Calculated properties

r2SCAN+U predicts that InTiF<sub>4</sub> (C2/c) has a single-crystal elastic constant C11 of 62.8 GPa, a single-crystal elastic constant C12 of 16.7 GPa, a single-crystal elastic constant C13 of 23.7 GPa, a single-crystal elastic constant C22 of 50.9 GPa, a single-crystal elastic constant C23 of 25.8 GPa and a single-crystal elastic constant C33 of 45.8 GPa.
r2SCAN+rVV10 predicts that C12H32Se2Si4 (P-1) has a single-crystal elastic constant C11 of 14.6 GPa, a single-crystal elastic constant C12 of 4.3 GPa, a single-crystal elastic constant C13 of 3.8 GPa, a single-crystal elastic constant C22 of 17.1 GPa, a single-crystal elastic constant C23 of 6.7 GPa and a single-crystal elastic constant C33 of 22.4 GPa.
r2SCAN+rVV10 predicts that Ca<sub>6</sub>Sb<sub>3</sub>P (P2<sub>1</sub>/c) has a single-crystal elastic constant C11 of 59.3 GPa, a single-crystal elastic constant C12 of 31.7 GPa, a single-crystal elastic constant C13 of 21.2 GPa, a single-crystal elastic constant C22 of 77.1 GPa, a single-crystal elastic constant C23 of 25.4 GPa and a single-crystal elastic constant C33 of 50.1 GPa.
r²SCAN gives Sm<sub>2</sub>O<sub>2</sub>Se (P-3m1) a single-crystal elastic constant C11 of 188 GPa, a single-crystal elastic constant C12 of 81.8 GPa, a single-crystal elastic constant C13 of 72.4 GPa, a single-crystal elastic constant C33 of 193 GPa, a single-crystal elastic constant C44 of 72.5 GPa and a single-crystal elastic constant C14 of -1.8 GPa.
r²SCAN predicts that YRuCu (Imma) has a single-crystal elastic constant C11 of 170 GPa, a single-crystal elastic constant C12 of 111 GPa, a single-crystal elastic constant C13 of 114 GPa, a single-crystal elastic constant C22 of 252 GPa, a single-crystal elastic constant C23 of 99.3 GPa and a single-crystal elastic constant C33 of 177 GPa.
r²SCAN gives MgNb<sub>2</sub>B<sub>6</sub> (P6/mmm) a single-crystal elastic constant C11 of 609 GPa, a single-crystal elastic constant C12 of 76.3 GPa, a single-crystal elastic constant C13 of 112 GPa, a single-crystal elastic constant C33 of 448 GPa and a single-crystal elastic constant C44 of 227 GPa.
r²SCAN gives Pt<sub>9</sub>AuAl<sub>2</sub> (P4/mmm) a single-crystal elastic constant C11 of 307 GPa, a single-crystal elastic constant C12 of 216 GPa, a single-crystal elastic constant C13 of 203 GPa, a single-crystal elastic constant C33 of 314 GPa, a single-crystal elastic constant C44 of 74.5 GPa and a single-crystal elastic constant C66 of 108 GPa.
r²SCAN predicts that LaNiIn (P-62m) has a single-crystal elastic constant C11 of 103 GPa, a single-crystal elastic constant C12 of 52.8 GPa, a single-crystal elastic constant C13 of 71.6 GPa, a single-crystal elastic constant C33 of 97.4 GPa and a single-crystal elastic constant C44 of 41.8 GPa.
r2SCAN+rVV10 predicts that C<sub>8</sub>H<sub>13</sub>CdCl<sub>2</sub>N<sub>5</sub>O<sub>4</sub> (P-1) has a single-crystal elastic constant C24 of -1.5 GPa, a single-crystal elastic constant C25 of -0.1 GPa, a single-crystal elastic constant C26 of -6.3 GPa, a single-crystal elastic constant C34 of -1.9 GPa, a single-crystal elastic constant C35 of -3.8 GPa and a single-crystal elastic constant C36 of 0.3 GPa.
r²SCAN predicts that Ag<sub>2</sub>Au<sub>9</sub>Sn (P4/mmm) has a single-crystal elastic constant C11 of 144 GPa, a single-crystal elastic constant C12 of 124 GPa, a single-crystal elastic constant C13 of 122 GPa, a single-crystal elastic constant C33 of 136 GPa, a single-crystal elastic constant C44 of 9.7 GPa and a single-crystal elastic constant C66 of 14.6 GPa.
r2SCAN+U predicts that ScW<sub>4</sub>O<sub>12</sub> (C2/m) has a single-crystal elastic constant C46 of -12.6 GPa.
r²SCAN predicts that Sr<sub>3</sub>Ag<sub>2</sub> (R-3) has a single-crystal elastic constant C11 of 33.0 GPa, a single-crystal elastic constant C12 of 13.8 GPa, a single-crystal elastic constant C13 of 17.0 GPa, a single-crystal elastic constant C33 of 43.8 GPa, a single-crystal elastic constant C44 of 10.6 GPa and a single-crystal elastic constant C14 of -2.4 GPa.
r2SCAN+rVV10 gives LiGeTe<sub>2</sub> (P-1) a single-crystal elastic constant C44 of 18.3 GPa, a single-crystal elastic constant C55 of 14.0 GPa, a single-crystal elastic constant C66 of 12.7 GPa, a single-crystal elastic constant C14 of -1.3 GPa, a single-crystal elastic constant C15 of 0.1 GPa and a single-crystal elastic constant C16 of -2.4 GPa.
r²SCAN predicts that MgNi2RuC (P4/mmm) has a single-crystal elastic constant C11 of 349 GPa, a single-crystal elastic constant C12 of 119 GPa, a single-crystal elastic constant C13 of 111 GPa, a single-crystal elastic constant C33 of 496 GPa, a single-crystal elastic constant C44 of 94.5 GPa and a single-crystal elastic constant C66 of 68.7 GPa.
r²SCAN gives RhIr2Pd (R-3m) a single-crystal elastic constant C11 of 542 GPa, a single-crystal elastic constant C12 of 211 GPa, a single-crystal elastic constant C13 of 167 GPa, a single-crystal elastic constant C33 of 541 GPa, a single-crystal elastic constant C44 of 131 GPa and a single-crystal elastic constant C14 of 32.6 GPa.
r²SCAN predicts that MnRhTiSe4 (Cm) has a single-crystal elastic constant C11 of 104 GPa, a single-crystal elastic constant C12 of 42.3 GPa, a single-crystal elastic constant C13 of 40.6 GPa, a single-crystal elastic constant C22 of 131 GPa, a single-crystal elastic constant C23 of 46.3 GPa and a single-crystal elastic constant C33 of 122 GPa.